With HISS, we obtain for the (010) surface plane of AsCoS in No. 31 (9.1 Å film) a theoretical VBM–CBM gap of 0.0 eV. In experiments on bulk AsCoS (cobaltite, Pca21), the band gap is 0.5 eV.
With DFT-HSE06, we obtain for YScSb2 in Pmmn a theoretical VBM–CBM gap of 0.0 eV.
Calculations on AlAsCdS in No. 160 with DFT-HSE06 yield a theoretical VBM–CBM gap of 2.1 eV.
Calculations on ordered LaSe0.75S1.25 in No. 1 with revTPSS yield a theoretical VBM–CBM gap of 0.3 eV.
Calculations on a slab model of the (11-20) surface of BiO3Sr (about 12 Å thick (on the ordered crystal's own axes), with Se for the outermost O) with DFT-HSE06 yield a theoretical VBM–CBM gap of 1.6 eV.
Calculations on Hf3InP in No. 63 with HSEsol yield a theoretical VBM–CBM gap of 0.0 eV.
Calculations on C2Ni5Pd in No. 5 with DFT-HSE06 yield a theoretical VBM–CBM gap of 0.0 eV.
Calculations on ordered SnS0.5Se1.5 in No. 31 with HSE06+D3 yield a theoretical VBM–CBM gap of 1.4 eV.